First-principles data

- hydroxylated α-quartz SiO<sub>2</sub>(0001) surface with a geminal silanol density of 9.7 OH/nm², etch step (*O)2SiF2 + HF(g) + HF(g) → (*O)SiF3 + *OH + HF(g) (HF breaking the Si-O back bond, with a second HF as the proton's relay), surface unit cell of 1.44 nm²: ωB97M-V//r²SCAN+rVV10 with a CCSD(T) cluster correction (remark: r2SCAN+rVV10 missed its lab check on barriers; a higher saddle may lie on the way; the saddle covers only a later part of the step) forward activation barrier starting from the adsorbed reactant 1.46 eV, energy of the transition state relative to the isolated reactants 0.46 eV